crystal	symmetry	system	theory	result
Th3P4-type Pa3As4	-	Ge_As, site fraction 1/16	DFT (PBEsol)	density of electronic states g(E) within roughly 0.4 eV on either side of the Fermi level 1.586 states/eV per atom
ScPd4As2(0 0 1) slab	P4_2/mnm	10.0 Å slab	DFT (PBEsol)	density of electronic states g(E) within roughly 0.2 eV on either side of the Fermi level 0.555 states/eV per atom
ordered InSe0.75S0.25	Pm	-	HISS	electron effective mass m* 0.16 m0
Au2Zn3Sn2	P6_3/mmc	Cd_Au (11-fold site), site fraction 1/12	HSE03	density of electronic states g(E) within roughly 0.4 eV on either side of the Fermi level 0.302 states/eV per atom